## K3Sc3SnS8 (space group R-3m), at 300 K
DFT (r2SCAN) results
κL: 2.7 W/mK
κ_lat without phonon-isotope scattering: 2.7 W/mK
lattice contribution to the thermal conductivity with 100 nm grains: 2.0 W/mK
lattice contribution to the thermal diffusivity: 1.7 mm²/s
constant-volume volumetric heat capacity ρc_v: 1.56 MJ/(m³ K)
heat-capacity-weighted phonon–phonon linewidth in per cent of frequency: 2.1

## Li2CrVO4 (space group C2/m, #12), 600 K
r2SCAN+U results
lattice thermal conductivity (κl) along [100]: 3.1 W/mK
phonon thermal conductivity along b: 6.4 W/mK
κ_lat (c axis): 5.5 W/mK

## AuP (space group Imma, #74), 300 K
DFT (r2SCAN) results
lattice thermal conductivity (κl) along [100]: 13 W/mK
phonon thermal conductivity along b: 23 W/mK
κ_lat (c axis): 7.5 W/mK

## BeSiSb2 (space group I-42d, #122), 300 K
r2SCAN+rVV10 results
κL: 80 W/mK
κ_lat without phonon-isotope scattering: 89 W/mK
lattice contribution to the thermal conductivity with 100 nm grains: 20 W/mK
lattice contribution to the thermal diffusivity: 55 mm²/s
constant-volume volumetric heat capacity ρc_v: 1.45 MJ/(m³ K)
heat-capacity-weighted phonon–phonon linewidth in per cent of frequency: 0.15

## BaCrSe2F (space group P21/m), at 300 K
DFT (r2SCAN) results
lattice thermal conductivity (κl) along [100]: 2.1 W/mK
phonon thermal conductivity along b: 4.0 W/mK
κ_lat (c axis): 1.5 W/mK

## anticotunnite Li2S, 300 K
DFT (r2SCAN) results
lattice thermal conductivity (κl) along [100]: 1.9 W/mK
phonon thermal conductivity along b: 2.0 W/mK
κ_lat (c axis): 1.8 W/mK

## monoclinic Dy2O3 (space group C2/m, #12), 300 K
DFT (r2SCAN) results
κL: 3.8 W/mK
κ_lat without phonon-isotope scattering: 3.8 W/mK
lattice contribution to the thermal conductivity with 100 nm grains: 2.7 W/mK
lattice contribution to the thermal diffusivity: 1.5 mm²/s
constant-volume volumetric heat capacity ρc_v: 2.48 MJ/(m³ K)
heat-capacity-weighted phonon–phonon linewidth in per cent of frequency: 4.0

## K2Co3V2O8(OH)2 (space group C2/m), at 300 K
r2SCAN+U results
κL: 3.4 W/mK
κ_lat without phonon-isotope scattering: 3.4 W/mK
lattice contribution to the thermal conductivity with 100 nm grains: 2.5 W/mK
lattice contribution to the thermal diffusivity: 1.4 mm²/s
constant-volume volumetric heat capacity ρc_v: 2.48 MJ/(m³ K)
heat-capacity-weighted phonon–phonon linewidth in per cent of frequency: 3.4

## AuO (space group C2/c, #15), 300 K
DFT (r2SCAN) results
lattice thermal conductivity (κl) along [100]: 18 W/mK
phonon thermal conductivity along b: 7.0 W/mK
κ_lat (c axis): 21 W/mK

## Ba2MgSe3 (space group Pnma), at 600 K
r2SCAN+rVV10 results
κL: 0.94 W/mK
κ_lat without phonon-isotope scattering: 0.95 W/mK
lattice contribution to the thermal conductivity with 100 nm grains: 0.82 W/mK
lattice contribution to the thermal diffusivity: 0.70 mm²/s
constant-volume volumetric heat capacity ρc_v: 1.34 MJ/(m³ K)
heat-capacity-weighted phonon–phonon linewidth in per cent of frequency: 3.1

## olivine Mn2GeO4, 300 K
r2SCAN+U results
lattice thermal conductivity (κl) along [100]: 2.3 W/mK
phonon thermal conductivity along b: 4.5 W/mK
κ_lat (c axis): 4.7 W/mK

## La3AuGeSe7 (space group P6_3, #173), 600 K
r2SCAN+rVV10 results
lattice thermal conductivity (κl) along [100]: 0.73 W/mK
phonon thermal conductivity along b: 0.73 W/mK
κ_lat (c axis): 1.0 W/mK

## Nb(S2)(P2S6) (space group Cmce, #64), 300 K
r2SCAN+rVV10 results
κL: 2.0 W/mK
κ_lat without phonon-isotope scattering: 2.0 W/mK
lattice contribution to the thermal conductivity with 100 nm grains: 1.5 W/mK
lattice contribution to the thermal diffusivity: 1.5 mm²/s
constant-volume volumetric heat capacity ρc_v: 1.35 MJ/(m³ K)
heat-capacity-weighted phonon–phonon linewidth in per cent of frequency: 1.4

## Li3GdP2 (space group P-3m1, #164), 600 K
DFT (r2SCAN) results
lattice thermal conductivity (κl) along [100]: 2.2 W/mK
phonon thermal conductivity along b: 2.2 W/mK
κ_lat (c axis): 1.8 W/mK

## RbScO2 (space group R-3m), at 300 K
DFT (r2SCAN) results
κL: 8.6 W/mK
κ_lat without phonon-isotope scattering: 8.7 W/mK
lattice contribution to the thermal conductivity with 100 nm grains: 6.1 W/mK
lattice contribution to the thermal diffusivity: 3.6 mm²/s
constant-volume volumetric heat capacity ρc_v: 2.37 MJ/(m³ K)
heat-capacity-weighted phonon–phonon linewidth in per cent of frequency: 2.5

## K2AgAuTe2 (space group P-6m2, #187), 300 K
r2SCAN+rVV10 results
κL: 1.1 W/mK
κ_lat without phonon-isotope scattering: 1.1 W/mK
lattice contribution to the thermal conductivity with 100 nm grains: 0.80 W/mK
lattice contribution to the thermal diffusivity: 0.86 mm²/s
constant-volume volumetric heat capacity ρc_v: 1.33 MJ/(m³ K)
heat-capacity-weighted phonon–phonon linewidth in per cent of frequency: 4.5

## CaCu2O4 (space group Pmna, #53), 300 K
DFT (r2SCAN) results
κL: 8.9 W/mK
κ_lat without phonon-isotope scattering: 9.1 W/mK
lattice contribution to the thermal conductivity with 100 nm grains: 6.2 W/mK
lattice contribution to the thermal diffusivity: 3.5 mm²/s
constant-volume volumetric heat capacity ρc_v: 2.57 MJ/(m³ K)
heat-capacity-weighted phonon–phonon linewidth in per cent of frequency: 1.4

## Fr2Ti2O5 (space group C2/m, #12), 300 K
r2SCAN+U results
lattice thermal conductivity (κl) along [100]: 2.9 W/mK
phonon thermal conductivity along b: 3.8 W/mK
κ_lat (c axis): 1.4 W/mK

## LiLa2VO6 (space group P-1, #2), 300 K
DFT (r2SCAN) results
κL: 3.9 W/mK
κ_lat without phonon-isotope scattering: 3.9 W/mK
lattice contribution to the thermal conductivity with 100 nm grains: 3.0 W/mK
lattice contribution to the thermal diffusivity: 1.7 mm²/s
constant-volume volumetric heat capacity ρc_v: 2.29 MJ/(m³ K)
heat-capacity-weighted phonon–phonon linewidth in per cent of frequency: 2.1

## Ba6TeS5 (space group C2/m, #12), 300 K
r2SCAN+rVV10 results
κL: 3.1 W/mK
κ_lat without phonon-isotope scattering: 3.1 W/mK
lattice contribution to the thermal conductivity with 100 nm grains: 1.8 W/mK
lattice contribution to the thermal diffusivity: 2.7 mm²/s
constant-volume volumetric heat capacity ρc_v: 1.17 MJ/(m³ K)
heat-capacity-weighted phonon–phonon linewidth in per cent of frequency: 2.9

## CaCuO2 (space group P4/mmm), at 300 K
DFT (r2SCAN) results
lattice thermal conductivity (κl) along [100]: 12 W/mK
phonon thermal conductivity along b: 12 W/mK
κ_lat (c axis): 7.8 W/mK

## apatite-type Ba5Os3O15Cl, 300 K
DFT (r2SCAN) results
κL: 0.88 W/mK
κ_lat without phonon-isotope scattering: 0.90 W/mK
lattice contribution to the thermal conductivity with 100 nm grains: 0.76 W/mK
lattice contribution to the thermal diffusivity: 0.46 mm²/s
constant-volume volumetric heat capacity ρc_v: 1.93 MJ/(m³ K)
heat-capacity-weighted phonon–phonon linewidth in per cent of frequency: 3.2

## α-VTeO4, 300 K
r2SCAN+U+rVV10 results
lattice thermal conductivity (κl) along [100]: 3.5 W/mK
phonon thermal conductivity along b: 4.0 W/mK
κ_lat (c axis): 9.2 W/mK

## Ca2NiWO6 (space group P2_1/c, #14), 600 K
r2SCAN+U results
κL: 2.8 W/mK
κ_lat without phonon-isotope scattering: 2.8 W/mK
lattice contribution to the thermal conductivity with 100 nm grains: 2.4 W/mK
lattice contribution to the thermal diffusivity: 0.82 mm²/s
constant-volume volumetric heat capacity ρc_v: 3.36 MJ/(m³ K)
heat-capacity-weighted phonon–phonon linewidth in per cent of frequency: 4.8